Calculated properties

Q: What does HSE06 on r²SCAN geometries give for an O atom (bonded to 1 In and 4 Zn at 2.02 to 2.28 Å) in amorphous In-Zn mixed oxide with a molar In-to-Zn ratio of 1:5 (defect-free, quenched sample 5) (remark: such values missed their lab check; a learned potential made the glass; the sign means little, as η is near 1)?
A: The quadrupole coupling C_Q of ¹⁷O is -1.56 MHz.